r²SCAN predicts that SrCu2SiS4 [P-42c] has a harmonic average of the effective mass of holes over crystal directions of 1.559 m₀ and a relative energy vs. I-42m ordering of 153.1 meV per atom. SCAN+rVV10 predicts that LiZn2GaS4 [I-42m] has a harmonic average of the effective mass of holes over crystal directions of 0.591 m₀. r²SCAN gives Al4GaAs5 [I-4m2] (+1% uniaxial strain along [110]) a harmonic average of the effective mass of holes over crystal directions of 0.257 m₀, a strain-induced change in total energy of 0.580 meV per atom and a tension-positive uniaxial stress of 0.838 GPa. PBEsol gives Ag3CoC6N6 [P-31m] (remark: doubtful: two programs disagree under PBEsol) a harmonic average of the effective mass of holes over crystal directions of 1.085 m₀. r²SCAN predicts that Ir2Na2Rb3KBr12 [Cm] (remark: doubtful) has a harmonic average of the effective mass of holes over crystal directions of 2.646 m₀. rVV10 predicts that C4H10Br2CuN10 [P-1] (at 8 GPa) (remark: doubtful) has a harmonic average of the effective mass of holes over crystal directions of 2.510 m₀. PBEsol predicts that TiLi2Ag2S4 [I-42m] has a harmonic average of the effective mass of holes over crystal directions of 1.055 m₀. r²SCAN gives GaAlIn8P6As4 [C2] a harmonic average of the effective mass of holes over crystal directions of 0.152 m₀. r²SCAN gives BiAgTe [C2/c] (remark: doubtful: the gap is so narrow that the bands may be inverted) a harmonic average of the effective mass of holes over crystal directions of 0.529 m₀. SCAN predicts that CrFCl2 [Immm] has a harmonic average of the effective mass of holes over crystal directions of 1.904 m₀ and a highest spin moment of any atom of 2.872 μB. r²SCAN+D3(BJ) predicts that C2H12Ga2N2 [P21/c] (at 4 GPa) (remark: doubtful) has a harmonic average of the effective mass of holes over crystal directions of 1.768 m₀. AM05 gives Ge4SSeTe2 [C2/m] (remark: doubtful: the gap is so narrow that the bands may be inverted) a harmonic average of the effective mass of holes over crystal directions of 0.029 m₀. rev-vdW-DF2 gives ZnSn2O3 [P2_1/m] a harmonic average of the effective mass of holes over crystal directions of 0.885 m₀. LAK predicts that Cd5BeS3Te3 [Cm] has a harmonic average of the effective mass of holes over crystal directions of 0.376 m₀. PBEsol gives MoSr3O6 [P2_1/c] (-2% biaxial strain in the (100) plane) (remark: doubtful) a harmonic average of the effective mass of holes over crystal directions of 3.425 m₀. SOGGA11 gives Li3BiO4 [P2/c] (remark: doubtful) a harmonic average of the effective mass of holes over crystal directions of 1.916 m₀. PBEsol predicts that InAg2F5 [Cmcm] (+1% biaxial strain in the (010) plane, other dimensions held) has a harmonic average of the effective mass of holes over crystal directions of 3.207 m₀. PBEsol gives Pb2Ti4O9F2 [C2/m] (-2% biaxial strain in the (010) plane) a harmonic average of the effective mass of holes over crystal directions of 1.595 m₀, a strain-induced change in total energy of 6.794 meV per atom and an average in-plane normal stress (+ tensile, − compressive) of -3.859 GPa. TASK predicts that InSbS3 [P3m1] (on the lattice of InSbSe3) has a harmonic average of the effective mass of holes over crystal directions of 0.858 m₀. LDA gives NaNbO3 [P4mm] (remark: doubtful) a harmonic average of the effective mass of holes over crystal directions of 1.564 m₀. PBEsol predicts that Ba2OTe [P4/nmm] (-3% biaxial strain in the (001) plane, other dimensions held) has a harmonic average of the effective mass of holes over crystal directions of 0.420 m₀, a median of the energy distribution of optical transitions of 5.317 eV, a strain-induced change in total energy of 21.26 meV per atom and an average in-plane normal stress (+ tensile, − compressive) of -3.804 GPa. r²SCAN+D3(BJ) predicts that C6H3Br3 [C2/c] has a harmonic average of the effective mass of holes over crystal directions of 1.565 m₀. PBEsol gives SnCdPb3S5 [R3m] (remark: doubtful: the gap is so narrow that the bands may be inverted) a harmonic average of the effective mass of holes over crystal directions of 0.203 m₀. r²SCAN gives Pb2Sn2SSe3 [P3m1] (at 4.5 GPa) a harmonic average of the effective mass of holes over crystal directions of 0.169 m₀. PBEsol predicts that lithium gallium nitride [Ia-3] (-3% biaxial strain in the (110) plane) has a harmonic average of the effective mass of holes over crystal directions of 0.714 m₀, a strain-induced change in total energy of 13.72 meV per atom and an average in-plane normal stress (+ tensile, − compressive) of -8.505 GPa. rVV10 gives C2H12In2N2 [P21/c] a harmonic average of the effective mass of holes over crystal directions of 1.502 m₀. rev-vdW-DF2 predicts that SnGa2Si3O11 [P1] (on the lattice of Al2SnSi3O11) (remark: doubtful) has a harmonic average of the effective mass of holes over crystal directions of 7.076 m₀. EV93 predicts that Ga4Se3S [P6_3mc] (-1.2% uniaxial strain along [1-100]) has a harmonic average of the effective mass of holes over crystal directions of 0.423 m₀. rev-vdW-DF2 gives TiZrSrBaO6 [F-43m] (+4.5% uniaxial strain along [001], other dimensions held) (remark: doubtful) a harmonic average of the effective mass of holes over crystal directions of 1.258 m₀. rVV10 gives Pt2HfS3Se3 [P3m1] (remark: doubtful: the gap is so narrow that the bands may be inverted) a harmonic average of the effective mass of holes over crystal directions of 0.580 m₀. r²SCAN gives HfSeBr2 [R3m] a harmonic average of the effective mass of holes over crystal directions of 2.142 m₀. r²SCAN+D3(BJ) predicts that Bi2SbGaS6 [R3m] (at 6 GPa) (remark: doubtful: the gap is so narrow that the bands may be inverted) has a harmonic average of the effective mass of holes over crystal directions of 0.268 m₀.